According to r2SCAN meta-GGA, rhombohedral Sc3Ga2Al2N7 (space group R-3m) has a hole eff. mass (directional harmonic avg.) of 0.582 m_e.
According to r2SCAN+D3(BJ)-ATM, hexagonal SrMgOTe (space group P63mc) has a formation enthalpy of -2.1 eV per atom.
At the MS1 level, cubic MgTiRhGa (space group F-43m) shows a hole eff. mass (directional harmonic avg.) of 0.824 m_e.
According to DFT (PBEsol), Sr2CdSb2 (space group Cmc21) (-1% uniaxial strain along [001]) has an E_strain of 0.222 meV per atom and a uniaxial stress (tension positive) of -0.222 GPa.
At the DFT (PBEsol) level, LiCo2Si (space group Fm-3m) shows a min. optical phonon freq. at Γ (imag. as negative) of 259.2 1/cm.
At the DFT-LDA level, hexagonal RbAgS (space group P63/mmc) shows a min. optical phonon freq. at Γ (imag. as negative) of 53.70 1/cm.
At the HSE06 hybrid DFT level, trigonal RbZnGaBr6 (space group P312) shows a calculated Eg^dir of 3.759 eV, an isotropic shear modulus μ (Hill approximation) of 6.47 GPa, a Hill Young's modulus EH of 17.11 GPa, an elastic constant C11 of 35.82 GPa, an elastic constant C12 of 17.24 GPa and an elastic constant C13 of 8.95 GPa.
According to r2SCAN meta-GGA, tetragonal YScIn2N4 (space group P4mm) (uniaxial [001] strain of -3%) has a cell parameter a of 3.374 angstrom, a unit-cell parameter c of 9.001 angstrom, a mass density of 6.799 g/cm3, an average nearest-neighbor distance ⟨dNN⟩ of 2.208 angstrom, a distance from nitrogen to the closest atom in its first coordination shell of 2.166 angstrom and a maximum distance from N to its first-shell neighbors of 2.387 angstrom.
According to HSEsol, monoclinic AuSnIn2 (space group Pm) (remark: doubtful: it relaxed to a cell whose proportions differ from the given one's by over 8%) has a volume of 24 Å^3/atom.
According to rVV10, triclinic Hf3Se2S3Te (space group P1) has a volume of 26 Å^3/atom.
According to HSE06 hybrid DFT, rhombohedral KInO2 (space group R-3m) (remark: without LO-TO splitting) has an ω_max(Γ) of 495 1/cm.
At the HISS level, rhombohedral MgGe3S2Se2 (space group R-3m) shows a calculated bandgap energy of 1.0 eV.
At the DFT (PBEsol) level, Cd3ZnTe4 (space group R3m) shows an electron band mass of 0.06 m_e.
According to HSE06 hybrid DFT, hexagonal Ti6RuTe2 (space group P-62m) has a calculated bandgap energy of 0.0 eV.
At the BEEF-vdW level, Sr2AgAl (space group Amm2) shows a density of states within about 0.2 eV of the Fermi energy of 0.868 states/eV per atom and a mean magnitude of the group velocity on the Fermi surface of 3.897 10⁵ m/s.
According to MACE-MPA-0+D3(BJ) (machine-learned potential), chalcopyrite AgAlTe2 ((110)-plane biaxial strain: -1.6%) has an E_strain of 3.195 meV per atom and a mean in-plane stress σ∥ (positive = tensile) of -1.051 GPa.